Simulation summary

With MS-B86bl, we obtain for Ti₂RuSi₂ (P4/mbm) a DOS within ~0.2 eV of E_F of 0.564 states/eV per atom. Calculations on Cu4Pt (C2/m) with LDA yield a DOS within ~0.2 eV of E_F of 0.336 states/eV per atom.